Calculated properties

1. zincblende zinc monoselenide, point defect Te(Se): DFT-r2SCAN Bader charge of the Te atom in charge state 0 -0.60 e